DFT (r2SCAN) predicts that Mo-site Hf in β-molybdenum diboride (substitution level 1/8) has a substitution energy of -0.82 eV.
PET-OMat-S (machine-learned potential) predicts that CrV5 (space group Cmmm) has a volume of 13.1 Å³ per atom.
DFT (PBEsol) gives VTaB2 (space group Pm) a volume of 10.1 Å³ per atom.
DFT (PBEsol) predicts that the (100) face of In2Co (space group Fddd) (6.4 Å thick) has a largest spin moment on one atom of 1.252 μB.
DFT (PBEsol) gives Ga-site Sn (3-fold site) in Ga5CoSm (space group P4/mmm) (substitution level 1/20) (remark: not the ground state) a lattice constant a of 4.211 Å, a lattice constant c of 6.816 Å, a mean distance from the doped site to its 3 nearest neighbours of 2.582 Å and a change in volume per atom of 1.560 %.
DFT (PBEsol) gives SnMnNa2O4 (space group P2/m) a density of states within about 0.4 eV of the Fermi level of 0.152 states/eV per atom, a spin polarisation near the Fermi level of 83.01 % and a largest spin moment on one atom of 4.210 μB.
DFT (r2SCAN) gives Cu2NiRh (space group R-3m) a volume of 12.0 Å³ per atom.
DFT (PBEsol) gives a thin film exposing the (100) face of Mn2HfP2 (slab thickness of about 8 Å, indexed in the ordered cell, Mn atoms nearest the surface replaced with Cr) a mean distance to the nearest neighbour of 2.322 Å, a height between the outermost atoms of 5.902 Å and a distance from a replaced site to the nearest atom of the rest of the film of 2.243 Å.
DFT (PBEsol) gives TmFe4Cu3O12 (space group Im-3) a density of states within about 0.4 eV of the Fermi level of 0.790 states/eV per atom, a spin polarisation near the Fermi level of -50.47 % and a largest spin moment on one atom of 1.700 μB.
DFT (PBEsol) predicts that the (010) face of Bi2SnAu2 (space group P2_1/m) (4.3 Å thick) (remark: doubtful) has a work function of 4.10 eV.
rev-vdW-DF2 gives the (100) surface of YTiNbIr2 (space group I-4m2) (6.5 Å film) (remark: doubtful: it includes the strain energy of another functional's geometry) a surface energy of 2.13 J/m².
HSEsol predicts that the (001) face of GaCo4Se8 (space group F-43m) (5.0 Å thick) has a work function of 5.63 eV.
hybrid DFT (HSE06) predicts that ScSeS (space group P-1) has a computed band gap of 2.04 eV.
DFT (r2SCAN) predicts that Mo-site W in Al2Mo3Ti3 (space group R32) (substitution level 1/12) has a density of states within about 0.4 eV of the Fermi level of 1.004 states/eV per atom.
WC gives the (100) face of WV8 (space group I4/mmm) (8.9 Å thick) a computed band gap of 0.00 eV.
DFT (r2SCAN) gives Sr4IrPd (space group C2/c) an energy of formation of -0.29 eV per atom.
DFT (r2SCAN) gives the (001) face of RhLaGe (space group C2/m) (5.2 Å thick) a density of states within about 0.2 eV of the Fermi level of 0.764 states/eV per atom.
hybrid DFT (HSE06) predicts that TiAl3 (titanium trialuminide) (space group I4/mmm) has a density of states within about 0.4 eV of the Fermi level of 0.275 states/eV per atom.
DFT (PBEsol) predicts that Sn2Ag6Sr (space group P4/mmm) has a density of states within about 0.4 eV of the Fermi level of 0.304 states/eV per atom.
DFT (r2SCAN) predicts that TlNaFr2Cl6 (space group Fm-3m) (remark: doubtful) has a computed widest gap near the Fermi level of 3.156 eV.
hybrid DFT (HSE06) gives a neutral vacancy on the Li sublattice (next to 3 Sb) in ordered Li3As0.5Sb0.5 (space group P-6m2) (relative to the pure elements, supercell of 24 atoms) (remark: doubtful: it includes the strain energy of another functional's geometry) a defect formation energy of 1.69 eV.
hybrid DFT (HSE06) predicts that MgCd2Se3 (space group C2/m) has a volume of 22.2 Å³ per atom.
r²SCAN+rVV10+SOC gives TlBr (thallous bromide) (space group P6_3/mmc) an energy of formation of -0.98 eV per atom. Experiment gives TlBr (Pm-3m) a formation enthalpy of -173.2 kJ/mol, or -0.8975 eV/atom (298.15 K).
PET-OMAD-S (machine-learned potential) gives PdIr4Sc5 (space group P4/mmm) (remark: without LO-TO splitting) a top optical phonon of 329 cm⁻¹.
DFT (PBEsol) gives the (001) face of Cr2V (space group I4/mmm) (8.6 Å thick) a density of states within about 0.2 eV of the Fermi level of 0.689 states/eV per atom, a spin polarisation near the Fermi level of 13.63 % and a largest spin moment on one atom of 2.007 μB.
DFT (PBEsol) predicts that SnCu2Sc2 (space group Cmmm) (remark: without LO-TO splitting) has a top optical phonon of 236 cm⁻¹.
PBEsol+DMFT gives Al6AgCu2Co6 (space group Fmmm) a largest lasting moment of a d shell in the paramagnet of 0.560 μB, a largest instantaneous moment of a d shell of 1.465 μB and a mass enhancement of the quasiparticles of 2.081.
r²SCAN+rVV10 predicts that the (110) face of Co3MoTi4 (space group P4/mmm) (4.3 Å thick) has a work function of 4.34 eV.
hybrid DFT (HSE06) predicts that Bi-site Hf in anti-ThCr2Si2-type BiLa2O2 (Hf doping level: 20%) has a density of states within about 0.4 eV of the Fermi level of 0.051 states/eV per atom.
SevenNet-0 (machine-learned potential) gives Zr-site Mo (site 1 of 2) in TiZr2HfN4 (space group P4mm) (substitution level 1/8) a substitution energy of 3.08 eV.
hybrid DFT (HSE06) gives Sc2S3 (scandium sesquisulfide) (space group R-3c) a computed band gap of 2.59 eV. As measured, Sc2S3 (Fddd) has a band gap of 2.8 eV.
SG4 predicts that the (110) face of NiTiHf2 (space group P4/mmm) (8.8 Å thick) has a density of states within about 0.2 eV of the Fermi level of 1.277 states/eV per atom.